{"compound": "gallium(III) nitride", "system": "Pt interstitial defect, charge +3, spin 1/2, about C1 symmetry, nucleus: Ga with 4 N at 1.82 to 2.09 Å and 1 Pt at 2.40 Å, 2.4 Å from the atom with the most spin", "method": "DD-PBE0 on HSE06 geometries", "remark": "this charge is never the stable one; the isotropic part lacks core polarization", "isotropic ⁶⁹Ga hyperfine coupling a [MHz]": -27.2, "axial ⁶⁹Ga hyperfine coupling b (A∥ = a + 2b) [MHz]": 1.34}